{"compound": "amorphous SiO2 surface with OH at an areal density of 4.1 nm⁻²", "system": "Sn atom (in Br2Sn; bonded to 2 Br, and to 2 O of the surface) of the adsorbed product of the step O-H* + O-SnBr3* → (O)2SnBr2* + HBr (earlier: SnBr4 binds at O-H and loses Br as HBr), coverage 0.69 per nm²", "method": "r2SCAN+rVV10", "remark": "one small patch, and a learned potential made the glass; the surface is metastable, as it has a lower form; the product may have lower forms", "tin–bromine bond length [Å]": 2.43, "shortest Sn(adsorbate)–O(surface) bond length [Å]": 1.95, "longest Sn–O(surf) bond length [Å]": 1.97, "perpendicular height above the outermost heavy atom of the adsorbate-free substrate [Å]": 0.9}